1. BiAc5S4 [I4/m]: r2SCAN+rVV10 ΔEf -2.05 eV/atom
2. SnAuLi [P6_3/mmc]: DFT-r2SCAN ΔEf -0.43 eV/atom
3. RbTe [P6_3/mmc]: DFT-PBE ΔEf -0.82 eV/atom
4. pertechnetyl fluoride [P-42_1m]: r2SCAN+rVV10 ΔEf -1.61 eV/atom
5. LaNi2Ge [R-3m]: DFT-r2SCAN ΔEf -0.56 eV/atom
6. Be16UC9 [R-3m]: DFT-r2SCAN ΔEf -0.27 eV/atom
7. Ta3B4 [Immm]: DFT-r2SCAN ΔEf -0.83 eV/atom
8. YAsS [C2/m]: r2SCAN+D4 ΔEf -1.82 eV/atom
9. Li2CdS2 [P-3m1]: r2SCAN+rVV10 ΔEf -1.19 eV/atom
10. CaTl2Pb [P4mm]: DFT-r2SCAN ΔEf -0.32 eV/atom
11. ordered Sr0.5Ca0.5I0.5Br1.5 [P2_1]: r2SCAN+rVV10 ΔEf -2.23 eV/atom
12. LiLaAl4Ge2 [R-3m]: DFT-PBEsol ΔEf -0.21 eV/atom
13. KSrRhH6 [F-43m]: r2SCAN+rVV10 ΔEf -0.58 eV/atom
14. NiPdZn2 [I4/mmm]: DFT-r2SCAN ΔEf -0.39 eV/atom
15. W5Cu6S10Br6 [Cm]: r2SCAN+rVV10 ΔEf -0.63 eV/atom
16. HgSb2S4 [C2/m]: r2SCAN+D4 ΔEf -0.26 eV/atom
17. Ga2Mg [I4/mmm]: DFT-r2SCAN ΔEf -0.02 eV/atom; vs experiment: Ga2Mg (phase not stated): formation enthalpy -34.2 kJ/mol (referred to solid Mg and solid Ga)
18. ScCuPbS3 [Cmcm]: r2SCAN+rVV10 ΔEf -1.24 eV/atom
19. β-Li2ZrCl6 [C2/m]: r2SCAN+rVV10 ΔEf -2.17 eV/atom
20. BeN3Cl [Pnma]: r2SCAN+rVV10 ΔEf -0.43 eV/atom
21. CsLu2F7 [Cmmm]: DFT-r2SCAN ΔEf -4.14 eV/atom
22. B-tantala [C2/c]: r2SCAN+rVV10 ΔEf -3.13 eV/atom; vs experiment: Ta2O5 (β, orthorhombic): formation enthalpy -2047.3 kJ/mol, or -3.0313 eV/atom
23. Li7Pt4Bi4 [P-43m]: r2SCAN+rVV10 ΔEf -0.53 eV/atom
24. AgNa5Te3 [Imm2]: DFT-PBEsol ΔEf -0.73 eV/atom